First-principles data

compound & space group & functional & largest atomic moment [μB] & magnetisation [T] & size of the spin polarisation at Fermi level [%] & lead of parallel spins over the best other order [meV per magnetic atom] \\
\hline
trigonal Fe-Co-Al compound FeCoAl & P3m1, No. 156 & r²SCAN & 2.81 & 1.10 & 38 & 11 \\